When Bi2MnSr [I-4m2, #119] (pressure: 1.5 GPa) is calculated with PBEsol+DMFT, the largest lasting moment of a d shell in the paramagnet is 4.629 μB and the largest instantaneous moment of a d shell is 4.673 μB. We ran PBEsol+DMFT on CCoGaMo [P-3m1, #164] and found that its largest lasting moment of a d shell in the paramagnet is 0.102 μB, its largest instantaneous moment of a d shell is 1.742 μB and its mass enhancement of the quasiparticles is 1.149. When Co4FeZr [F-43m, #216] ((001)-plane biaxial strain: -3.6%) is calculated with PBEsol+DMFT, the largest lasting moment of a d shell in the paramagnet is 2.499 μB and the largest instantaneous moment of a d shell is 2.723 μB. When MnNb3O6 [P6_322, #182] is calculated with PBEsol+DMFT, the largest lasting moment of a d shell in the paramagnet is 4.786 μB and the largest instantaneous moment of a d shell is 4.809 μB.